Computed values

Q: What does r²SCAN with HSE06's shift give for amorphous Si<sub>0.89</sub>Al<sub>0.11</sub>O<sub>0.514</sub>N<sub>0.954</sub> (remark: a learned potential made the glass)?
A: The computed band gap energy by the Tauc method is 5.14 eV and the n at 633 nm is 1.884.

Task: estimate the r²SCAN+rVV10 result for amorphous 43.5Ta<sub>2</sub>O<sub>5</sub>·30.4Bi<sub>2</sub>O<sub>3</sub>·26.1TeO<sub>2</sub> (remark: a learned potential made the glass).
Answer: volumetric mass density 7.581 g/cm3, Young's modulus (Y) 64.3 GPa, ⟨CN_cation⟩ 5.37, average bond length 2.094 Å and formation energy -2.28 eV per atom

Task: estimate the DFT (r2SCAN) result for amorphous 85.7SiO<sub>2</sub>·8.6B<sub>2</sub>O<sub>3</sub>·5.7Al<sub>2</sub>O<sub>3</sub> (remark: a learned potential made the glass).
Answer: ε<sub>s</sub> 3.83

Q: What does DFT (r2SCAN) give for amorphous Si<sub>0.63</sub>Mg<sub>0.37</sub>O<sub>0.992</sub>N<sub>0.425</sub> (remark: a learned potential made the glass)?
A: The ε<sub>s</sub> is 7.44.